Q: What does DFT-PBEsol give for rock-salt MgO with 4 Ba for Mg in 16 formula units (one quasi-random cell, stress-free, space group P1, pseudocubic axes a ≤ b ≤ c) (remark: the same calculation in r2SCAN+rVV10 missed its lab check; the rock-salt cell is probably only metastable; the rock-salt cell is partly reconstructed)?
A: The soft-mode frequency (E ∥ b) is 188 1/cm, the frequency of the soft mode polarized along c is 80 1/cm, the a-axis soft-mode contribution normalized to the a-axis ionic dielectric constant is 0.13 and the relative contribution of the soft mode to the lattice dielectric constant along b is 0.12.